Calculated properties

Crystal; Method; Result
c-BN(110)/AlPO4(10-10) stack; r²SCAN+rVV10; shortest film–substrate distance 1.48 angstrom
GdInO3(11-20)/Sc2O2S(0001) stack; r²SCAN+rVV10; "work of interfacial separation 1.18 J/m^2; shortest film–substrate distance 2.05 angstrom; interfacial dipole energy -0.439 eV"
β-W(100)/PbTe(100) stack; r²SCAN+rVV10; "shortest film–substrate distance 2.75 angstrom; interfacial dipole energy 0.800 eV"
TiN(100)/CoPt(001) stack; r²SCAN+rVV10; "work of interfacial separation 2.90 J/m^2; shortest film–substrate distance 1.91 angstrom; contact potential Vc -1.70 eV"